Calculated properties

- powellite (calcium molybdate), biaxial ε$_∥$ = +1.6%, (100) plane: r²SCAN average electron effective mass 2.63 m₀